{"formula": "clean (110)-oriented InAs surface", "case": "neutral Al atom on In's site, surface supercell of 1.57 nm²", "xc": "r2SCAN+rVV10", "Bader partial charge on aluminum in the outermost atomic layer [e]": 1.92, "Bader charge of the Al atom in the second atomic layer [e]": 2.05, "Al Bader charge, third atomic layer [e]": 2.06, "aluminum Bader charge, fourth atomic layer [e]": 2.07, "net atomic charge of Al from Bader analysis, sixth layer [e]": 2.07}
{"formula": "SiH4(ads) on TaSi2(10-12) with Si termination and a precoverage of 11.8 Si/nm²", "case": "A = 1.53 nm²", "xc": "optB88-vdW//rev-vdW-DF2", "remark": "the same calculation in rev-vdW-DF2 missed its lab check on clean surfaces; an adsorbed state may be short-lived; the clean surface was searched harder than the layer; it binds differently on the clean surface", "weakening of adsorption relative to the clean surface (positive if weaker) [eV]": 0.27}
{"formula": "pristine rutile GeO2(110) after adsorption of 0.9 HCl/nm²", "case": "cell area 1.07 nm²", "xc": "HSE06//r2SCAN+rVV10", "remark": "sensitive to the slab's thickness", "shift of the vacuum level from the unmodified surface, relative to the potential deep in the slab [eV]": -0.13}
{"formula": "cluster of 5 molybdenum atoms on the bare La2O3(0001) surface, hexagonal polymorph", "case": "no reaction with the surface", "xc": "DFT (PBEsol)", "remark": "the same calculation in r2SCAN+rVV10 missed its lab check", "E_upright/heaped − E_flat [eV]": -0.38}
{"formula": "4H-SiC", "case": "substitutional vanadium on the Si site adjacent to a Si vacancy, h and k Si sites, moment 0 μB for q = +1 and 1 μB for q = 0, metastable structure for q = +1", "xc": "hybrid DFT (HSE06)", "remark": "the same atoms are lower as another defect; the spin is unsure; may be a broken-symmetry spin state; such values missed their lab check", "Franck–Condon energy EFC in final charge state +1, from the ground-state geometry of initial charge state 0 [eV]": 0.24, "HR factor, q = +1, starting at the q = 0 geometry": 3.5, "effective vibrational quantum ħΩ at charge +1 along the generalized coordinate Q between charge states +1 and 0 [meV]": 56, "Franck–Condon energy EFC in final charge state 0, from the ground-state geometry of initial charge state +1 [eV]": 0.28, "HR factor, q = 0, starting at the q = +1 geometry": 4.0, "effective vibrational quantum ħΩ at charge 0 along the generalized coordinate Q between charge states +1 and 0 [meV]": 60}
{"formula": "C2H5 adsorbed on Ru(0001) with an O precoverage of 9.8 nm⁻²", "case": "A = 1.02 nm²", "xc": "rev-vdW-DF2", "remark": "the layer rearranges into a higher form than its reference, and a lower one may exist", "minimum bond length from adsorbed-species carbon to surface ruthenium [angstrom]": 2.19, "minimum bond length from adsorbed-species hydrogen to surface ruthenium [angstrom]": 1.94, "longest C–H bond in the adsorbed species [angstrom]": 1.17, "C-C bond length of the adsorbed species [angstrom]": 1.52}
{"formula": "melt-quenched amorphous InGaZnO4 (quench rate 3 K/ps)", "case": "O atom (bonded to 2 In and 1 Ga; 3.47 Å from the defect) at interstitial H (charge +1; as a hydroxyl; nearest metals Ga at 2.4 Å, Zn at 2.5 Å, In at 2.9 Å, Zn at 3.0 Å and Ga at 3.3 Å)", "xc": "DFT (r2SCAN)", "remark": "such values missed their lab check; a learned potential made the glass", "¹⁷O quadrupole coupling C_Q (eQV_zz/h) [MHz]": 3.91, "electric field gradient asymmetry parameter": 0.49}
{"formula": "dimerized Si(100)-(2×1) with one terminal Si-Cl bond per dimer atom", "case": "etch step (*O)(*Si)(*SiCl)SiCl + Cl2(g) → (*O)(*SiCl)SiCl2 + *SiCl (Cl2 breaking the Si-Si back bond; O inserted in one of its back bonds), in-plane cell area of 1.18 nm²", "xc": "HSE06-D3(BJ)//r2SCAN+rVV10", "remark": "not checked against measurements", "reaction energy from separated reactants to product [eV]": -2.39}
{"formula": "Ge(100)-(2×1), with one OH and one H on each dimer, and every OH on the same side of the row", "case": "band of the bend of OH bonded to Ge (mixed with the antisymmetric N-C stretch of CH3 bonded to N; rock of CH3 bonded to N; one mode per cell) at the reacting site after the step O-H* + Hf(NMe2)4 → O-Hf(NMe2)3* + HNMe2, 1.3 nm² cell", "xc": "DFT (PBEsol)", "remark": "not checked against measurements; another conformer than in r2SCAN+rVV10; the product may have lower forms; rough, from few k-points", "IR intensity per cell summed over both in-plane directions [km/mol]": 50}
{"formula": "oxidation by aqueous H2O2 of the Si–Si bond in silicon modeled as a SiH(SiH3)2–SiH3 cluster", "case": "stepwise oxidative pathway, 1 M etchant, 4 added explicit waters", "xc": "PBE0-D3(BJ)/SMD//B3LYP-D4", "remark": "this method missed its lab check; no saddle was found, so a constrained structure stands in for it", "Gibbs free energy change at 25 °C from the separated reactants to transition state 1 (Si-O bond-forming step) [kJ mol⁻¹]": 100.3}
{"formula": "uncovered Re(0001) surface", "case": "reaction SiMe3(NMe2) → SiMe3* + NMe2* (dissociative adsorption), surface supercell of 1.05 nm²", "xc": "r2SCAN+rVV10", "ZPE contribution to the adsorption energy of the precursor state before reaction [eV]": -0.02, "zero-point vibrational contribution to the energy of reaction, with the separated reactants as the zero of energy and the product as the final state [eV]": -0.07}
{"formula": "OH-terminated α-cristobalite SiO2(101) with 4.9 single Si-OH groups per nm²", "case": "band of the Si-O stretch of O bonded to Si and Zr (mixed with the Zr-O stretch of O bonded to Si and Zr; one mode per cell) at the reacting site after the step O-SiMe3* + ZrCl4 → O-ZrCl3* + SiMe3Cl (earlier: SiMe3(NMe2) binds at O-H and loses NMe2 as HNMe2), simulation cell of 1.6 nm²", "xc": "DFT (PBEsol)", "remark": "such values missed their lab check in r2SCAN+rVV10; the product may have lower forms", "harmonic wavenumber [cm^-1]": 988}
{"formula": "interstitial H near the interface of amorphous La2O3 on amorphous SiO2", "case": "2.8 Å into the amorphous La2O3 from interface 1, bonded to 1 La + 1 O at charge +1, bonded to 4 La at charge -1", "xc": "hybrid DFT (HSE06)", "remark": "one site in one model; a metastable level; the H stays a proton, with its electrons on the stack's own atoms; not converged with the cell's size; its depth differs with its charge; this method missed its lab check", "E(0/-1) − EV, with EV of amorphous La2O3 [eV]": 2.34, "energy from the 0/-1 transition level up to the amorphous La2O3 CBM [eV]": 2.38, "E(0/-1) − EV, with EV of amorphous SiO2 [eV]": 4.44, "energy from the 0/-1 transition level up to the amorphous SiO2 CBM [eV]": 3.03}
{"formula": "GaN", "case": "substitutional Be on the Ga site adjacent to substitutional Sc on the Ga site, charge state 0, Cs symmetry", "xc": "DFT (r2SCAN)", "interatomic distance d_Be–N from the defect Be, averaged over 3 adjacent N atoms [angstrom]": 1.694, "total spin magnetic moment [μB]": 1}
{"formula": "V_O + H near the interface of a-HfO2 on a-Al2O3", "case": "a-Al2O3 side of interface 1, d = 5.0 Å", "xc": "DFT (r2SCAN)", "remark": "one site in one model; the defect moves or rebonds away from this site; an unsure charge correction; a lower structure may be missing; the passivant doesn't stay bonded at the defect; includes a wider rearrangement of the stack; its depth differs with its charge; not checked against measurements", "binding energy (positive if bound) relative to interstitial H 4.6 Å into the amorphous Al2O3, Fermi level at the VBM of amorphous HfO2 [eV]": 0.19, "H binding energy relative to interstitial H 4.6 Å into a-Al2O3, positive if bound, EF at midgap of a-HfO2 [eV]": 0.19}
{"formula": "aminated monoclinic HfO2(001), with 3.8 bridging NH2 and 3.8 bridging OH per nm²", "case": "C atom (bonded to H, O and 2 C) of intact adsorbed iPrOH, coverage 0.95 per nm²", "xc": "PBEsol ΔSCF on r2SCAN+rVV10 geometries", "remark": "its lab check passed, but had no case like this; the surface is metastable, as it has a lower form", "BE(C 1s) relative to E_vac of the surface prior to adsorption (single-line experimental calibration) [eV]": 291.71}
{"formula": "reaction CH* → C* + H* on Ni-terminated δ-Ni2Si(100) (axes b < a < c) precovered with 13.4 Si per nm²", "case": "A = 1.05 nm²", "xc": "harmonic transition-state theory on r2SCAN+rVV10//rev-vdW-DF2", "remark": "the same calculation in rev-vdW-DF2 missed its lab check on clean surfaces' barriers; the surface itself rearranges", "log10 of the backward rate constant in site⁻¹ s⁻¹ at 300 °C and unit coverages": -0.8}
{"formula": "Al3Ru2", "sg": "I4/mmm", "case": "substitutional Re on the Al site, most favorable crystallographically distinct site", "xc": "RPBE on r2SCAN geometries", "remark": "not checked against measurements", "solution energy of Re relative to bulk Re and bulk Al [eV]": 1.73}
{"formula": "one-third dissociated H2S monolayer on zinc-blende ZnS(110) (one molecule per surface Zn, fragments SH and H)", "case": "band of the S-H stretch of SH bonded to Zn (mixed with the free S-H stretch of hydrogen-bonded SH2 bonded to Zn; one mode per cell), simulation cell of 1.2 nm²", "xc": "r2SCAN+rVV10", "harmonic wavenumber [cm^-1]": 2644, "ω_harm (D in place of H) [cm^-1]": 1898}
{"formula": "2H-MoSe2 (P63/mmc) with Fe on 4.17% of the Mo sites (6.7×10²⁰ cm⁻³)", "case": "bulk layered crystal, periodic array of neutral dopants, at the undoped r2SCAN+rVV10 lattice, site symmetry mm2, no spin-orbit coupling", "xc": "TASK on r2SCAN+rVV10 geometries", "remark": "not checked against measurements; another form is close in energy, and other methods may prefer it", "spin magnetic moment per dopant atom [μB]": 2, "magnetic moment of the iron atom [μB]": 2.39, "magnetic moment on the nearest neighbors of Fe [μB]": -0.38}
{"formula": "metal-insulator-metal stack (amorphous HfO2, W(110) electrodes, O excess of 6.2 atoms/nm²)", "case": "O atom (bonded to 1 Al at 1.82 Å, 1 Hf at 2.05 Å and 1 W at 2.12 Å; bonded to the added Al; 1.3 Å outside the electrode's outer plane) at Al on W's site (in the electrode's outer plane) in a stack", "xc": "LAK ΔSCF on r2SCAN geometries", "remark": "atoms' shifts narrowly missed their lab check; one small model of the interface; the stack has a lower, rebuilt form", "O 1s core-level shift relative to the same atom in the defect-free structure [eV]": -0.22}
{"formula": "SiH2CH3 adsorbed on Ni/Si-terminated NiSi(111) precovered with 0.6 iPr-dad per nm²", "case": "1.54 nm² cell, iPr-dad: 1,4-diisopropyl-1,4-diazabutadiene", "xc": "r2SCAN+rVV10//rev-vdW-DF2", "remark": "the same calculation in rev-vdW-DF2 missed its lab check on clean surfaces; the clean surface's cell may differ in width", "weakening of adsorption relative to the clean surface (positive if weaker) [eV]": -0.02}
{"formula": "Mo3Si", "sg": "Pm-3n", "case": "single additional Ta atom, occupying a Mo site after displacing its Mo atom", "xc": "DFT (r2SCAN)", "q_Bader(Ta) [e]": 0.88, "μ(Ta) [μB]": 0, "V_rel [Å^3]": 28.4, "shortest Ta-Mo interatomic distance [angstrom]": 2.51, "shortest Ta-Si interatomic distance [angstrom]": 2.70}
{"formula": "alpha-Al2O3", "case": "substitutional Bi on the Al site, charge -1, spin 1/2, about C3 symmetry, nucleus: O with 3 Al at 1.81 to 1.91 Å and 1 Bi at 2.14 Å, 2.14 Å from the atom with the most spin, mean of 3 alike", "xc": "DD-PBE0 on HSE06 geometries", "isotropic part of the ¹⁷O hyperfine tensor [MHz]": 1.27, "¹⁷O anisotropic hfi parameter (A∥ − a)/2 [MHz]": -3.73, "CQ(¹⁷O) [MHz]": -2.32, "Voronoi spin population of the atom [electrons]": 0.028}
{"formula": "a-In-Zn-O (cation ratio In:Zn = 1:2)", "case": "O atom (neighbours Zn at 1.97 Å (which has 4 O), In at 2.07 Å (5 O), Zn at 2.10 Å (5 O), Zn at 2.41 Å (4 O); 2.37 Å from the defect) at an O vacancy (charge +2; the missing O was bonded to 2 In and 2 Zn; nearest metals Zn at 2.3 Å, Zn at 2.3 Å, In at 2.7 Å, In at 3.0 Å and Zn at 3.0 Å), broadened by 1 eV, energy scale aligned to the experimental peak of ZnO", "xc": "LAK with a full core hole on r2SCAN geometries", "remark": "not checked against measurements; a learned potential made the glass", "oxygen K-edge photoabsorption cross section at peak 1 of 4 [Mb]": 1.11, "O K-edge XAS intensity at the top of peak 2 of 4 (as a cross section) [Mb]": 0.56, "absolute height of the 3rd of 4 oxygen K-edge absorption peaks [Mb]": 0.57, "cross section at the 4th of 4 maxima in the O K-edge XANES [Mb]": 0.37}
{"formula": "amorphous multicomponent oxide with In, Ga and Zn cations in a mole ratio of 2:1:3", "case": "O atom (neighbours Zn at 1.94 Å (which has 4 O), In at 2.04 Å (5 O), In at 2.05 Å (5 O); 3.08 Å from the defect) at an O vacancy (charge 0; the missing O was bonded to 2 In and 1 Zn; nearest metals Zn at 1.7 Å, In at 1.9 Å, In at 2.1 Å, In at 3.3 Å and Zn at 3.5 Å), broadened by 1 eV, energy scale aligned to the experimental peak of ZnO", "xc": "LAK with a full core hole on r2SCAN geometries", "remark": "such values missed their lab check; a learned potential made the glass; it may ionize in a larger cell", "X-ray absorption onset E_onset at the O K edge (0.25 Mb criterion) [eV]": 531.22, "O K-edge absorption centroid position in the 528–548 eV window [eV]": 538.53, "O K-edge XAS peak position (1st of 2 peaks) [eV]": 533.1, "O K-edge absorption peak energy (2nd of 2 peaks) [eV]": 538.9}
{"formula": "AlN", "case": "substitutional Ge on the Al site adjacent to an interstitial H atom, charge +1, spin 1/2, about Cs symmetry, nucleus: Al with 4 N at 1.88 to 1.96 Å and 1 H at 1.99 Å, 1.99 Å from the atom with the most spin, mean of 2 alike", "xc": "hybrid DFT (HSE06)", "remark": "this charge is never the stable one", "²⁷Al quadrupolar coupling constant [MHz]": 6.47, "asymmetry parameter η": 0.12, "Voronoi spin population of the atom [electrons]": 0.004, "site-projected net spin of s character (PAW sphere) [electrons]": -0.002, "local p-channel spin population (PAW-sphere projection) [electrons]": -0.003, "atomic d spin population ρd (PAW sphere) [electrons]": 0.007}
{"formula": "a-Ga-Zn-O (cation ratio Ga:Zn = 1:1)", "case": "O atom (bonded to 2 Ga and 2 Zn at 1.86 to 2.11 Å), undefected host, quenched structure no. 3", "xc": "DFT (r2SCAN)", "remark": "such values missed their lab check; a learned potential made the glass", "¹⁷O quadrupole coupling C_Q (eQV_zz/h) [MHz]": 2.93, "electric field gradient asymmetry parameter": 0.56}
{"formula": "amorphous In-Ga-Zn oxide (In:Ga:Zn = 1:4:1)", "case": "Ga atom (bonded to 4 O; 3.84 Å from the defect) at an O vacancy holding two H (charge +2; as one H on metal and a hydroxyl; the missing O was bonded to 1 In, 1 Ga and 1 Zn; nearest metals Ga at 2.0 Å, In at 2.2 Å, Zn at 2.2 Å, Ga at 3.2 Å and Ga at 3.8 Å)", "xc": "DFT (r2SCAN)", "remark": "such values missed their lab check; a learned potential made the glass", "C_Q (e²qQ/h) of ⁷¹Ga [MHz]": 9.8, "electric field gradient asymmetry parameter": 0.55}
{"formula": "zinc-blende GaAs", "sg": "F-43m", "case": "Ga on As's site next to a vacancy of As, charge +1, atom: Ga with 3 Ga at 2.42 to 2.48 Å, part of the defect", "xc": "PBEsol ΔSCF on r2SCAN geometries", "remark": "such values missed their lab check, which had only other elements; one k-point can split like atoms by about 0.3 eV; less sure, as charge may have moved towards the hole", "EB(Ga 2p) − EB(Ga 2p, perfect crystal) [eV]": -0.36}
{"formula": "monoclinic ZrO2", "sg": "P21/c", "case": "Sb on Zr's site, net spin 0 μB at charge +1 and 1 μB at charge 0", "xc": "hybrid DFT (HSE06)", "remark": "one charge is never the lowest (negative U); the host also self-traps holes; such energies were too low in their lab check", "vertical transition energy for radiative hole capture, initial charge state 0 [eV]": 2.08, "vertical photoionization energy for hole emission from charge state +1 [eV]": 4.96}
{"formula": "amorphous multicomponent oxide with In, Ga and Zn cations in a mole ratio of 1:1:2", "case": "Zn atom (bonded to 5 O; 2.92 Å from the defect) at interstitial H (charge +1; as a hydroxyl; nearest metals Zn at 2.4 Å, In at 2.6 Å, In at 2.7 Å, Zn at 2.9 Å and Zn at 3.0 Å)", "xc": "LAK on r2SCAN geometries", "remark": "such values missed their lab check; a learned potential made the glass; the sign means little, as η is near 1", "⁶⁷Zn NMR quadrupolar coupling parameter C_Q [MHz]": -17.8}